Computed values

We ran DFT-LDA on Zr substituting for Ti (12-fold site) in Ti3B2 (P4/mbm) (1 in 18) (remark: doubtful: it includes the strain energy of another functional's geometry) and found that its substitution energy is 0.79 eV.

We ran HSE06 hybrid DFT on the point defect N(O) in cubic SrIn₂O₄ (Fd-3m) (1 in 16) (remark: doubtful: it includes the strain energy of another functional's geometry) and found that its substitution energy is 5.10 eV.

When Ni substituting for Pt (site 4 of 4) in La7RuPt4 (Cm) (1 in 12) is calculated with DFT (PBEsol), the substitution energy is 1.74 eV.

We ran rev-vdW-DF2 on Bi substituting for Sn in SnTiNb2S8 (C2) (1 in 4) (remark: doubtful: it includes the strain energy of another functional's geometry) and found that its substitution energy is 0.34 eV.